Mn5Si3-type Ti5Si3, iron substituting for silicon (Fe_Si), substitution level 1/12
functional: r2SCAN+rVV10
D(E) averaged from about 0.4 eV below to about 0.4 eV above EF: 0.728 states/eV per atom

Cu1 Nb4 Ru1 W2 in R-3m, #166, neutral tungsten vacancy defect (v_W), 32-atom simulation cell
functional: DFT-r2SCAN
D(E) averaged from about 0.4 eV below to about 0.4 eV above EF: 0.592 states/eV per atom

Ir1 Y5 Zn4 in P4/mmm, #123, neutral iridium-on-zinc antisite defect (Ir_Zn) (14-fold site), 40-atom simulation cell
functional: r2SCAN+SOC
D(E) averaged from about 0.4 eV below to about 0.4 eV above EF: 0.641 states/eV per atom

ZrRh3Zn2 in P-3m1
functional: vdW-DF3-opt1
D(E) averaged from about 0.4 eV below to about 0.4 eV above EF: 0.377 states/eV per atom

Al1 Ir2 Mg2 in Immm, #71
functional: DFT-r2SCAN
D(E) averaged from about 0.4 eV below to about 0.4 eV above EF: 0.375 states/eV per atom

Ba2 La4 O2 Sb3 in I4/mmm, #139, neutral oxygen vacancy defect (v_O), 33-atom simulation cell
functional: DFT-PBEsol
D(E) averaged from about 0.4 eV below to about 0.4 eV above EF: 0.551 states/eV per atom

La5 Te1 Zn2 in I4/mcm, #140, neutral zinc-on-tellurium antisite defect (Zn_Te), 32-atom simulation cell
functional: DFT-HSE06
D(E) averaged from about 0.4 eV below to about 0.4 eV above EF: 0.798 states/eV per atom

Al5 Ru1 Ta1 Ti1 in P4/mmm, #123
functional: DFT-r2SCAN
D(E) averaged from about 0.4 eV below to about 0.4 eV above EF: 0.593 states/eV per atom

As2 Sc1 Y2 in P4/mbm, #127, phosphorus substituting for arsenic (P_As), substitution level 1/12
functional: DFT-r2SCAN
D(E) averaged from about 0.4 eV below to about 0.4 eV above EF: 0.680 states/eV per atom

Ga2 Sc5 Te1 in Fmmm, #69, neutral gallium vacancy defect (v_Ga), 32-atom simulation cell
functional: r2SCAN+SOC
D(E) averaged from about 0.4 eV below to about 0.4 eV above EF: 1.075 states/eV per atom

In10Sn4Bi in I4/m, neutral Sn vacancy, 30-atom cell
functional: DFT-PBEsol
remark: doubtful
D(E) averaged from about 0.4 eV below to about 0.4 eV above EF: 0.409 states/eV per atom

Cu1 Rh3 Y2 in R-3m, #166, gold substituting for copper (Au_Cu), substitution level 1/4
functional: optB88-vdW
D(E) averaged from about 0.4 eV below to about 0.4 eV above EF: 0.743 states/eV per atom

Hf1 Mo1 Rh1 Zr1 in F-43m, #216, neutral rhodium-on-zirconium antisite defect (Rh_Zr), 32-atom simulation cell
functional: DFT-HSE06
D(E) averaged from about 0.4 eV below to about 0.4 eV above EF: 0.452 states/eV per atom

As3 Sc5 in P63/mcm, #193
functional: DFT-HSE06
D(E) averaged from about 0.4 eV below to about 0.4 eV above EF: 0.561 states/eV per atom

N2 Ti1 V1 Zr6 in Cm, #8
functional: DFT (LDA)
D(E) averaged from about 0.4 eV below to about 0.4 eV above EF: 0.999 states/eV per atom

Sr2Pt3ZnGe4 in P-4m2
functional: DFT-HSE06
D(E) averaged from about 0.4 eV below to about 0.4 eV above EF: 0.332 states/eV per atom

Ir3S8 in R-3, Cl substituting for S (4-fold site), 1 in 24
functional: DFT-PBEsol
D(E) averaged from about 0.4 eV below to about 0.4 eV above EF: 0.242 states/eV per atom

AgCu2 in Fd-3m, neutral Ag-on-Cu antisite, 48-atom cell
functional: DFT-PBEsol
D(E) averaged from about 0.4 eV below to about 0.4 eV above EF: 0.294 states/eV per atom

Hg1 La1 Pd1 in P31m, #157, zinc substituting for palladium (Zn_Pd) (next to 6 Hg and 3 La), substitution level 1/9
functional: DFT-r2SCAN
D(E) averaged from about 0.4 eV below to about 0.4 eV above EF: 0.654 states/eV per atom

Bi1 Sb1 Sc2 Ti2 in I4mm, #107, neutral antimony vacancy defect (v_Sb), 30-atom simulation cell
functional: MS-B86bl
D(E) averaged from about 0.4 eV below to about 0.4 eV above EF: 1.148 states/eV per atom

Hf4Ti2CN5 in P3m1, neutral N vacancy (site 1 of 5), 48-atom cell
functional: DFT-r2SCAN
D(E) averaged from about 0.4 eV below to about 0.4 eV above EF: 0.317 states/eV per atom

Ag1 Au1 Hf1 in I4mm, #107, neutral carbon interstitial (C_i), 27-atom simulation cell
functional: vdW-DF3-opt2
D(E) averaged from about 0.4 eV below to about 0.4 eV above EF: 0.451 states/eV per atom

Y8PTe4Se3 in R-3m, neutral Y vacancy (next to 3 Se and 3 Te), 32-atom cell
functional: DFT-PBEsol
D(E) averaged from about 0.4 eV below to about 0.4 eV above EF: 0.400 states/eV per atom

Y3PtAu2In3 in P31m, neutral H interstitial, 27-atom cell
functional: r2SCAN+D3(BJ)-ATM
D(E) averaged from about 0.4 eV below to about 0.4 eV above EF: 0.411 states/eV per atom

Hf1 S2 Se2 Ta1 in Cm, #8, arsenic substituting for selenium (As_Se) (next to 3 Ta), substitution level 1/12
functional: HSE06+D3(BJ)
D(E) averaged from about 0.4 eV below to about 0.4 eV above EF: 0.175 states/eV per atom

Pt5Al in P-62m, neutral H interstitial, 36-atom cell
functional: DFT-HSE06
D(E) averaged from about 0.4 eV below to about 0.4 eV above EF: 0.645 states/eV per atom

Pt7 Sc1 in Fm-3m, #225
functional: DFT-r2SCAN
D(E) averaged from about 0.4 eV below to about 0.4 eV above EF: 0.903 states/eV per atom

Nb1 Sn1 Ta1 in I4mm, #107, neutral niobium-on-tantalum antisite defect (Nb_Ta), 27-atom simulation cell
functional: DFT-HSE06
D(E) averaged from about 0.4 eV below to about 0.4 eV above EF: 0.347 states/eV per atom

In3 O2 Sc9 in P-3m1, #164, bromine substituting for oxygen (Br_O), substitution level 1/4
functional: DFT-HSE06
D(E) averaged from about 0.4 eV below to about 0.4 eV above EF: 0.738 states/eV per atom

Pd9 Sc2 Te1 in P4/mmm, #123, phosphorus substituting for tellurium (P_Te), substitution level 1/4
functional: DFT-r2SCAN
D(E) averaged from about 0.4 eV below to about 0.4 eV above EF: 0.444 states/eV per atom

Sr3Ta2TiO9 in P-3m1, N substituting for O (next to 2 Ta), 11.1% N
functional: DFT-r2SCAN
D(E) averaged from about 0.4 eV below to about 0.4 eV above EF: 0.183 states/eV per atom

Ga9 Sc2 Zr1 in P4/mmm, #123, neutral boron interstitial (B_i), 48-atom simulation cell
functional: SG4
D(E) averaged from about 0.4 eV below to about 0.4 eV above EF: 0.363 states/eV per atom